Calculated properties

Zn₂CdSe₃ (space group P3m1, #156) by MACE-MPA-0 (machine-learned potential) -> elastic constant C44 15.47 GPa, Poisson's ratio (Hill average) 0.329, longitudinal speed of sound in a polycrystal 3.816 km/s, transverse speed of sound in a polycrystal 1.928 km/s, elastic Debye temperature 217.9 K
ZrTi₅WN₇ (space group R3m, #160) by SevenNet-l3i5 (machine-learned potential) -> elastic constant C44 86.19 GPa, Poisson's ratio (Hill average) 0.357, longitudinal speed of sound in a polycrystal 7.269 km/s, transverse speed of sound in a polycrystal 3.431 km/s, elastic Debye temperature 532.2 K
W₅Nb₂ (space group R3̄m, #166) by MACE-MPA-0 (machine-learned potential) -> elastic constant C44 145.3 GPa, Poisson's ratio (Hill average) 0.331, longitudinal speed of sound in a polycrystal 5.559 km/s, transverse speed of sound in a polycrystal 2.792 km/s, elastic Debye temperature 365.4 K
Ti₂FeSi₂ (space group P4/mbm, #127) by SevenNet-0 (machine-learned potential) -> elastic constant C44 76.41 GPa, Poisson's ratio (Hill average) 0.317, longitudinal speed of sound in a polycrystal 6.692 km/s, transverse speed of sound in a polycrystal 3.463 km/s, elastic Debye temperature 482.5 K
GaPd₉Sc₂ (space group P4/mmm, #123) by MACE-MPA-0 (machine-learned potential) -> elastic constant C44 71.73 GPa, Poisson's ratio (Hill average) 0.327, longitudinal speed of sound in a polycrystal 4.634 km/s, transverse speed of sound in a polycrystal 2.349 km/s, elastic Debye temperature 310.9 K
In₄AgPd₃Ca₂ (space group P4̄m2, #115) by MACE-MPA-0 (machine-learned potential) -> elastic constant C44 10.63 GPa, Poisson's ratio (Hill average) 0.443
Ta8AlP3 (space group P422) by SevenNet-l3i5 (machine-learned potential) -> elastic constant C44 89.80 GPa, Poisson's ratio (Hill average) 0.353, longitudinal speed of sound in a polycrystal 4.762 km/s, transverse speed of sound in a polycrystal 2.271 km/s, elastic Debye temperature 301.4 K
SrSnHf2O6 (space group R3) by MACE-MPA-0 (machine-learned potential) -> elastic constant C44 23.67 GPa, Poisson's ratio (Hill average) 0.288, longitudinal speed of sound in a polycrystal 3.624 km/s, transverse speed of sound in a polycrystal 1.977 km/s, elastic Debye temperature 260.5 K